1. cubic Ga1 Ni4 Zr1 (F$\bar{4}$3m, No. 216): DFT-LDA density of states within about 0.4 eV of the Fermi level 0.832 states/eV per atom
2. tetragonal Hf1 Ni2 Si2 (I4/mmm, No. 139): r2SCAN+rVV10 density of states within about 0.4 eV of the Fermi level 0.523 states/eV per atom
3. 4H-NbSe$_{2}$ (P$\bar{6}$m2, No. 187), Zn at the Nb position (site 1 of 3), 25% Zn substitution: optB88-vdW density of states within about 0.4 eV of the Fermi level 0.642 states/eV per atom
4. hexagonal Sb3 Se1 Zr5 (P6$_{3}$/mcm, No. 193): DFT (PBEsol) density of states within about 0.4 eV of the Fermi level 0.579 states/eV per atom
5. hexagonal Nb1 S4 Se4 W3 (P$\bar{6}$m2, No. 187), neutral S-site vacancy (next to 3 W), 36-atom host supercell: SCAN density of states within about 0.4 eV of the Fermi level 0.269 states/eV per atom
6. Sc5CSe4 (I4/m), I substituting for Se, 1 in 12: GAM density of states within about 0.4 eV of the Fermi level 0.515 states/eV per atom
7. La3Zn8GaIn3 (P-1), middle pair: SOGGA density of states within about 0.4 eV of the Fermi level 0.426 states/eV per atom
8. monoclinic Ga3 Pd2 Y2 (C2/m, No. 12): MS-B86bl density of states within about 0.4 eV of the Fermi level 0.564 states/eV per atom
9. La3Ag2Al7 (R-3m), neutral Al-on-Ag antisite, 48-atom cell: DFT (r2SCAN) density of states within about 0.4 eV of the Fermi level 0.361 states/eV per atom
10. trigonal Mo2 Ta1 (P$\bar{3}$m1, No. 164), neutral B interstitial, 36-atom host supercell: DFT (r2SCAN) density of states within about 0.4 eV of the Fermi level 0.507 states/eV per atom
11. monoclinic Ge4 Ir3 Pt1 (Pm, No. 6), neutral Ge self-interstitial, 32-atom host supercell: r2SCAN+D3(BJ) density of states within about 0.4 eV of the Fermi level 0.178 states/eV per atom
12. Cu3Au-type PdCu$_{3}$, Nb at the Cu position, 1/24 substitution: N12 density of states within about 0.4 eV of the Fermi level 0.303 states/eV per atom
13. θ-Al$_{2}$Cu, Mg at the Cu position, 25% Mg substitution: MS2 density of states within about 0.4 eV of the Fermi level 0.306 states/eV per atom
14. rhombohedral Ge1 Si2 Sr3 Zn3 (R32, No. 155): DFT (r2SCAN) density of states within about 0.4 eV of the Fermi level 0.306 states/eV per atom, shear modulus (Hill average) 39.82 GPa, Young's modulus (Hill average) 95.81 GPa, energy of mixing from SrZnSi and SrZnGe in the P-6m2 structure -0.310 meV/atom, Poisson's ratio (Hill average) 0.203, longitudinal speed of sound in a polycrystal 4.881 km/s
15. HfZrTaSe6, neutral Ta-on-Hf antisite in a sheet, 36-atom cell: hybrid DFT (HSE06) density of states within about 0.4 eV of the Fermi level 0.265 states/eV per atom
16. Ba3MgAg2 (P4/mmm), neutral Ag vacancy, 24-atom cell: r2SCAN+SOC density of states within about 0.4 eV of the Fermi level 0.888 states/eV per atom
17. monoclinic Bi1 La1 Te2 Y2 (C2/m, No. 12): HISS density of states within about 0.4 eV of the Fermi level 0.422 states/eV per atom, energy of mixing from Y3BiTe2 and La3BiTe2 in the Immm structure 8.707 meV/atom
18. L12 Pt$_{3}$Sn, Pd at the Sn position, 1/8 substitution: DFT-LDA density of states within about 0.4 eV of the Fermi level 0.627 states/eV per atom
19. trigonal Pt1 S1 Te3 Ti1 (P3m1, No. 156), neutral Te-site vacancy (site 2 of 3), 24-atom host supercell: rVV10 density of states within about 0.4 eV of the Fermi level 0.757 states/eV per atom, spin polarisation near the Fermi level 12.18 %, net spin moment of the cell 0.549 μB, largest spin moment on one atom 0.193 μB
20. rhombohedral As3 La8 Pt1 Te4 (R$\bar{3}$m, No. 166), Se at the Te position (site 1 of 2), 1/8 substitution: DFT (r2SCAN) density of states within about 0.4 eV of the Fermi level 0.600 states/eV per atom
21. NiAs-type TiS: LAK density of states within about 0.4 eV of the Fermi level 0.604 states/eV per atom
22. monoclinic Ag2 Fe1 O4 Zn1 (P2/m, No. 10): r2SCAN+rVV10 density of states within about 0.4 eV of the Fermi level 0.195 states/eV per atom, spin polarisation near the Fermi level 57.05 %, largest spin moment on one atom 3.352 μB
23. W2MoGe3Si3 (Cm), neutral Si vacancy (next to 3 Ge, 2 Mo, 2 Si and 3 W), 27-atom cell: optB88-vdW density of states within about 0.4 eV of the Fermi level 0.364 states/eV per atom
24. rhombohedral Ag3 Ca4 Rh1 (R$\bar{3}$m, No. 166), Pd at the Rh position, 1/4 substitution: hybrid DFT (HSE06) density of states within about 0.4 eV of the Fermi level 0.411 states/eV per atom
25. monoclinic ordered In$_{0.5}$Al$_{0.5}$S (C2/m, No. 12): hybrid DFT (HSE06) density of states within about 0.4 eV of the Fermi level 0.041 states/eV per atom
26. tetragonal C2 Hf3 N2 Zr1 (P4mm, No. 99), B at the C position (next to 5 Hf and 1 Zr), 1/8 substitution: DFT (PBEsol) (remark: doubtful: the k-mesh, or the interpolation on it, may be too coarse) density of states within about 0.4 eV of the Fermi level 0.189 states/eV per atom
27. ScPdZn4 (F-43m), neutral Zn vacancy, 24-atom cell: hybrid DFT (HSE06) (remark: doubtful) density of states within about 0.4 eV of the Fermi level 0.445 states/eV per atom
28. tetragonal Nb2 Rh3 Ta1 (P4/mmm, No. 123), neutral Ta-site vacancy, 24-atom host supercell: hybrid DFT (HSE06) density of states within about 0.4 eV of the Fermi level 0.597 states/eV per atom
29. Heusler ScPd2Sn (Fm-3m), W substituting for Sc, 1 in 8: DFT (PBEsol) density of states within about 0.4 eV of the Fermi level 0.465 states/eV per atom
30. LaIrPtGa2 (Cmme), Cu substituting for Pt, 1 in 6: DFT (PBEsol) density of states within about 0.4 eV of the Fermi level 0.516 states/eV per atom
31. tetragonal Rh2 Ru1 Ta1 (P4/mmm, No. 123): DFT (r2SCAN) density of states within about 0.4 eV of the Fermi level 0.724 states/eV per atom
32. Fe4Co2SnSi (P-4m2): HSE03 density of states within about 0.4 eV of the Fermi level 0.353 states/eV per atom, spin polarisation near the Fermi level -25.16 %, largest spin moment on one atom 3.181 μB